r2SCAN+rVV10//rev-vdW-DF2 gives CH2C(O)O adsorbed on the Ru(0001) surface (remark: the same calculation in rev-vdW-DF2 missed its lab check) a reaction energy to form it from the gases CH4, H2O and H2 of 1.68 eV.